DFT results

β-Si3N4 (space group P63/m), Mg on Si's site next to P on Si's site, charge -1, atom: P with 4 N at 1.57 to 1.68 Å, part of the defect / PBEsol ΔSCF on r2SCAN geometries (remark: such values missed their lab check, which had only other elements) / P 2p core-level binding energy shift relative to substitutional P on the Si site in charge state +1 -1.38 eV